Computed values

At the DFT-HSE06 level, neutral aluminum on the nickel site (6-fold site) in Ni₂CuAl₅ (R3m) (32-atom supercell, referenced to the pure elements) (remark: doubtful: it includes the strain energy of another functional's geometry) shows a formation energy E_f of 1.48 eV.
At the PET-OMAD-S (machine-learned potential) level, In2AlPAs2 (I-4m2) shows a cell volume per atom of 25.4 Å³ per atom.